Pd2AuZn3 in P4/mmm by DFT (PBEsol) -> average DOS within approximately ±0.2 eV of the Fermi level 0.275 states/eV per atom
Mo2CuC in P63/mmc by DFT (PBEsol) -> average DOS within approximately ±0.2 eV of the Fermi level 0.515 states/eV per atom, Voigt–Reuss–Hill shear modulus 103.8 GPa, Hill-averaged Young's modulus 269.3 GPa, C11 397.2 GPa, C12 149.6 GPa, C13 160.8 GPa
zirconium(IV) telluride (ZrTe2) in R-3m, +2.4% uniaxial deformation along [11-20], cell otherwise fixed by DFT-LDA -> average DOS within approximately ±0.2 eV of the Fermi level 0.282 states/eV per atom, average electron speed at the Fermi level 4.366 10⁵ m/s
Na3HgF6 in R3 by DFT (r2SCAN) (remark: doubtful: the average over energy may be far from the value at the Fermi level itself, and can even change the other way) -> average DOS within approximately ±0.2 eV of the Fermi level 1.020 states/eV per atom
ScTiIr2 in Cmmm, on the lattice of ScHfIr2 by rev-vdW-DF2 -> average DOS within approximately ±0.2 eV of the Fermi level 0.702 states/eV per atom, average electron speed at the Fermi level 3.922 10⁵ m/s
Ir3PtGe4 in P4/mmm by LAK -> average DOS within approximately ±0.2 eV of the Fermi level 0.571 states/eV per atom
MoSeTe in P-3m1, in the unit cell of ZrSeTe by rVV10 -> average DOS within approximately ±0.2 eV of the Fermi level 0.788 states/eV per atom, spin polarization near the Fermi level 79.22 %, largest atomic spin magnetic moment 1.823 Bohr magnetons
Si4CGe3 in Amm2, at 9 GPa by GFN1-xTB (tight binding) -> average DOS within approximately ±0.2 eV of the Fermi level 0.171 states/eV per atom
Sr3AlO in Pm-3m by hybrid DFT (HSE06) -> average DOS within approximately ±0.2 eV of the Fermi level 0.414 states/eV per atom
InB4P5 in R3m by hybrid DFT (HSE06) -> average DOS within approximately ±0.2 eV of the Fermi level 0.096 states/eV per atom
Zr2PdZn in P4/mmm by DFT (PBEsol) -> average DOS within approximately ±0.2 eV of the Fermi level 0.797 states/eV per atom, average electron speed at the Fermi level 3.494 10⁵ m/s, Voigt–Reuss–Hill shear modulus 33.02 GPa, Hill-averaged Young's modulus 91.59 GPa, C11 156.6 GPa, C12 129.4 GPa
Be5Cu in F-43m, in the unit cell of Be5Pd by DFT (r2SCAN) -> average DOS within approximately ±0.2 eV of the Fermi level 0.154 states/eV per atom, unscreened plasma energy averaged over polarisation directions 6.156 eV, ρ × λ (directional average) 12.23 10⁻¹⁶ Ω m²
CoCuAu8 in Cmmm by DFT (PBEsol) (remark: not the ground state; doubtful) -> average DOS within approximately ±0.2 eV of the Fermi level 0.684 states/eV per atom
LaAuGa2 in R-3m by DFT (PBEsol) -> average DOS within approximately ±0.2 eV of the Fermi level 0.486 states/eV per atom, average electron speed at the Fermi level 5.345 10⁵ m/s, Voigt–Reuss–Hill shear modulus 38.74 GPa, Hill-averaged Young's modulus 100.6 GPa, C11 166.8 GPa, C12 70.62 GPa
AgAu5Ga2 in I4/mmm by HISS (remark: doubtful: it relaxed to a cell whose proportions differ from the given one's by over 8%) -> average DOS within approximately ±0.2 eV of the Fermi level 0.264 states/eV per atom
MnRuNiAl in F-43m, +1.5% axial strain in the [001] direction by SCAN+rVV10 -> average DOS within approximately ±0.2 eV of the Fermi level 0.474 states/eV per atom, average electron speed at the Fermi level 1.737 10⁵ m/s, spin polarization near the Fermi level 82.54 %, largest atomic spin magnetic moment 3.423 Bohr magnetons, strain energy per atom 1.908 meV per atom, axial stress under uniaxial loading (tensile positive) 3.307 GPa
Ti3Mo3Ge2Si in P-62m, -1% axial strain in the [0001] direction by DFT (r2SCAN) -> average DOS within approximately ±0.2 eV of the Fermi level 0.729 states/eV per atom, strain energy per atom 1.013 meV per atom, axial stress under uniaxial loading (tensile positive) -2.189 GPa
TaNb2W3 in P4/mmm by TPSS -> average DOS within approximately ±0.2 eV of the Fermi level 0.705 states/eV per atom
LaMg2Zn2 in I4/mmm, in the unit cell of SrMg2Zn2 by DFT (PBEsol) -> average DOS within approximately ±0.2 eV of the Fermi level 0.895 states/eV per atom, unscreened plasma energy averaged over polarisation directions 4.651 eV, bare in-plane plasma frequency ω_p,ab 4.894 eV, c-axis unscreened plasma energy 4.123 eV, ρ × λ (directional average) 11.23 10⁻¹⁶ Ω m², basal-plane ρλ 10.04 10⁻¹⁶ Ω m²
PtPd2 in I4/mmm by DFT (r2SCAN) -> average DOS within approximately ±0.2 eV of the Fermi level 1.993 states/eV per atom, average electron speed at the Fermi level 2.901 10⁵ m/s, Voigt–Reuss–Hill shear modulus 50.84 GPa, Hill-averaged Young's modulus 141.4 GPa, C11 310.8 GPa, C12 147.1 GPa
ZrNbAl4 in F-43m by DFT (PBEsol) -> average DOS within approximately ±0.2 eV of the Fermi level 0.382 states/eV per atom, Voigt–Reuss–Hill shear modulus 97.35 GPa, Hill-averaged Young's modulus 234.8 GPa, C11 271.3 GPa, C12 64.17 GPa, C44 93.41 GPa
HfRh in Cmcm by DFT (PBEsol) -> average DOS within approximately ±0.2 eV of the Fermi level 0.579 states/eV per atom, average electron speed at the Fermi level 4.296 10⁵ m/s, unscreened plasma energy averaged over polarisation directions 4.302 eV, ρ × λ (directional average) 13.14 10⁻¹⁶ Ω m²
LaRhP in I41md, -2.4% axial strain in the [110] direction by HISS+SOC -> average DOS within approximately ±0.2 eV of the Fermi level 0.354 states/eV per atom, strain energy per atom 4.990 meV per atom, axial stress under uniaxial loading (tensile positive) -3.314 GPa
HfNb4 in R-3m by DFT-LDA -> average DOS within approximately ±0.2 eV of the Fermi level 1.425 states/eV per atom
SrCu2Cd in R-3m by N12 -> average DOS within approximately ±0.2 eV of the Fermi level 0.443 states/eV per atom, average electron speed at the Fermi level 7.716 10⁵ m/s
ordered Hf0.75Ti0.25Ir in Imm2, (100) biaxial strain, ε = -1.5% by SCAN -> average DOS within approximately ±0.2 eV of the Fermi level 0.618 states/eV per atom
TiVC in P4/nmm by DFT (r2SCAN) -> average DOS within approximately ±0.2 eV of the Fermi level 0.706 states/eV per atom, unscreened plasma energy averaged over polarisation directions 4.233 eV, bare in-plane plasma frequency ω_p,ab 4.453 eV, c-axis unscreened plasma energy 3.755 eV, ρ × λ (directional average) 9.507 10⁻¹⁶ Ω m², basal-plane ρλ 8.810 10⁻¹⁶ Ω m²
Au2ZnSiO4 in I-4 by AM05 -> average DOS within approximately ±0.2 eV of the Fermi level 0.463 states/eV per atom
VRh2Cu in Ama2 by DFT (r2SCAN) -> average DOS within approximately ±0.2 eV of the Fermi level 0.494 states/eV per atom
D03 triiron aluminide by TASK -> average DOS within approximately ±0.2 eV of the Fermi level 0.842 states/eV per atom, average electron speed at the Fermi level 3.324 10⁵ m/s, spin polarization near the Fermi level -66.98 %, largest atomic spin magnetic moment 2.765 Bohr magnetons [experiment: ordered moment = 2.14 μB (D03, for Fe, the other Fe site, not Fe1)]
ordered ScZn0.75Mg0.25 in R-3m, in the unit cell of Sc4Zn3Al by DFT-LDA -> average DOS within approximately ±0.2 eV of the Fermi level 1.010 states/eV per atom
Mg3Au2In in P4/mmm by hybrid DFT (HSE06) -> average DOS within approximately ±0.2 eV of the Fermi level 0.281 states/eV per atom